Computed values

Formula, System, Functional, Remark, ⁹¹Zr Fermi contact term A_iso [MHz]
monoclinic ZrO2, "Os(Zr) center, charge +3, spin 1/2, about C1 symmetry, nucleus: Zr with 7 O at 2.04 to 2.30 Å, 3.48 Å from the atom with the most spin", PBEsol on HSE06 geometries, hardly checked against measurements for such a metal; the isotropic part is numerically unsure by about 3 MHz; the isotropic part lacks core polarization, -12.7